First-principles data

[r2SCAN with HSE06 band edges] CuAu-I Ga0.5Al0.5As, gallium-site gold, an ordered alloy (remark: such peaks were too low in GaN): emission peak if radiative (hole capture at charge -2) = 0.94 eV
[r2SCAN with HSE06 band edges + a polaron self-interaction correction] monoclinic zirconium dioxide [P2_1/c], magnesium interstitial (remark: a lower state may be missing; such peaks were too low in GaN): emission peak if radiative (hole capture at charge +1) = 3.56 eV
[r2SCAN with HSE06 band edges + a polaron self-interaction correction] rutile magnesium fluoride [P4_2/mnm], magnesium-site zinc (remark: such peaks were too low in GaN): emission peak if radiative (electron capture at charge +1) = 5.57 eV
[r2SCAN with HSE06 band edges] MgAl2O4 spinel [Fd-3m], In on Al's site (remark: may be too deep; such peaks were too low in GaN): emission peak if radiative (hole capture at charge -2) = 4.92 eV
[r2SCAN+rVV10 with HSE06 band edges] wurtzite cadmium selenide, cadmium-site molybdenum (remark: such peaks were too low in GaN): emission peak if radiative (hole capture at charge +1) = 0.59 eV
[r2SCAN with HSE06 band edges] zinc-blende GaAs [F-43m], H on As's site (remark: such peaks were too low in GaN): emission peak if radiative (electron capture at charge +2) = 0.39 eV
[r2SCAN with HSE06 band edges] cubic scandia [Ia-3], scandium-site chromium, on the 8a site with 6 O neighbours at a mean 2.12 Å (remark: such peaks were too low in GaN; this method missed its lab check on levels): emission peak if radiative (electron capture at charge +1) = 3.05 eV
[r2SCAN+rVV10 with HSE06 band edges] cubic ordered In0.75Al0.25As [P-43m], aluminum-site tantalum, an ordered alloy (remark: such peaks were too low in GaN): emission peak if radiative (hole capture at charge +1) = 0.41 eV
[r2SCAN with HSE06 band edges] 3C-SiC [F-43m], La on Si's site (remark: such peaks were too low in GaN; this method missed its lab check on levels): emission peak if radiative (hole capture at charge -1) = 1.09 eV
[r2SCAN with HSE06 band edges] monoclinic ordered In0.125Al0.875N [Cm], indium-site arsenic, an ordered alloy (remark: such peaks were too low in GaN): emission peak if radiative (hole capture at charge 0) = 1.76 eV
[r2SCAN with HSE06 band edges] gallium phosphide, gallium-site titanium (remark: such peaks were too low in GaN; this method missed its lab check on levels): emission peak if radiative (electron capture at charge +1) = 1.30 eV
[r2SCAN with HSE06 band edges] alpha-Al2O3 [R-3c], interstitial Mn (remark: a lower state may be missing; such peaks were too low in GaN): emission peak if radiative (hole capture at charge +1) = 3.61 eV
[r2SCAN with HSE06 band edges] zeta-niobium(V) oxide, phosphorus interstitial (remark: a lower state may be missing; an unsure finite-size correction; such peaks were too low in GaN): emission peak if radiative (hole capture at charge +4) = 2.16 eV
[r2SCAN+rVV10 with HSE06 band edges + a polaron self-interaction correction] 1T-hafnium disulfide, hafnium-site tantalum (remark: a charge may not be stable; such peaks were too low in GaN; this method missed its lab check on levels): emission peak if radiative (hole capture at charge 0) = 1.11 eV
[r2SCAN with HSE06 band edges + a polaron self-interaction correction] orthorhombic disilicon dinitride oxide [Cmc2_1], silicon-site antimony (remark: a charge may not be stable; such peaks were too low in GaN; this method missed its lab check on levels): emission peak if radiative (electron capture at charge 0) = 1.84 eV
[r2SCAN with HSE06 band edges] monoclinic YAl3N4 [Cm], nitrogen-site carbon, an ordered alloy, on the 2a site with 2 Al + 2 Y neighbours at a mean 1.99 Å (remark: such peaks were too low in GaN; this method missed its lab check on levels): emission peak if radiative (hole capture at charge -1) = 1.69 eV
[r2SCAN with HSE06 band edges] zircon-type hafnium silicate, hafnium-site tantalum (remark: such peaks were too low in GaN; this method missed its lab check on levels): emission peak if radiative (hole capture at charge 0) = 3.90 eV
[r2SCAN with HSE06 band edges + a polaron self-interaction correction] B-tantala, tantalum-site zirconium (remark: a charge may not be stable; such peaks were too low in GaN; this method missed its lab check on levels): emission peak if radiative (electron capture at charge 0) = 2.72 eV
[r2SCAN with HSE06 band edges] β-silicon nitride [P6_3/m], silicon-site zirconium (remark: such peaks were too low in GaN): emission peak if radiative (hole capture at charge -1) = 3.54 eV
[r2SCAN with HSE06 band edges + a polaron self-interaction correction] ferroelectric lithium niobate [R3c], oxygen-site hydrogen (remark: such peaks were too low in GaN; this method missed its lab check on levels): emission peak if radiative (hole capture at charge 0) = 3.31 eV
[r2SCAN with HSE06 band edges] monoclinic hafnia, hafnium-site gold (remark: a charge may not be stable; such peaks were too low in GaN): emission peak if radiative (hole capture at charge -2) = 2.21 eV
[r2SCAN with HSE06 band edges + a polaron self-interaction correction] tetragonal zirconium silicate [I4_1/amd], zirconium-site gadolinium (remark: such peaks were too low in GaN; this method missed its lab check on levels): emission peak if radiative (electron capture at charge 0) = 4.62 eV
[r2SCAN with HSE06 band edges] zinc-blende AlAs [F-43m], interstitial Ti (remark: a lower state may be missing; such peaks were too low in GaN): emission peak if radiative (electron capture at charge +2) = 1.30 eV
[r2SCAN with HSE06 band edges] cubic boron nitride, boron-site ruthenium (remark: such peaks were too low in GaN): emission peak if radiative (hole capture at charge 0) = 2.92 eV